crystal & system & theory & remark & adsorbate-induced shift in the spin moment of the FM slab [μB per molecule] \\
\hline
adsorbate-free Ni(111) surface & ordered monolayer of the alkyne C20H38 (R-C≡CH → RCC* + ½ H2, R = octadecyl), surface density 4.81 molecules per nm², 1 in each cell & rev-vdW-DF2 & not checked against measurements; uncertain by about 0.2 μB & -1.6 \\
adsorbate-free Co(0001) surface & ordered monolayer of the phosphonic acid C18H39O3P (R-PO(OH)2 → RPO3* + H2, R = octadecyl), surface density 3.81 molecules per nm², 1 in each cell & r2SCAN+rVV10 on rev-vdW-DF2 geometries & not checked against measurements; uncertain by about 0.2 μB & 0.7 \\